Calculated properties

hexafluoroacetylacetone (enol) adsorbed on amorphous Si2N2O with 1.7 NH2, 3.4 OH and 3.4 NH per nm² (coverage 0.85 × 10¹⁴ cm⁻², molecular state) was studied in r2SCAN+rVV10 (remark: not checked against measurements; one small patch, and a learned potential made the glass; the surface is metastable, as it has a lower form; at best metastable, as a reacted form is lower in r2SCAN+rVV10), where its E_slab+ads − E_slab − E_ads,free equals -0.86 eV.
Within optB88-vdW//rev-vdW-DF2, Ni adatom layer on Ni/Si-terminated NiSi(111) (1.16 nm² of surface per periodic cell) (remark: not checked against measurements; lies above a mixture of thinner and denser layers in rev-vdW-DF2; may be far too high, as forms that rebuild the surface were set aside) is found to have an average formation energy per adsorbed species at 10.4 per square nanometre, referred to solid nickel of -0.09 eV.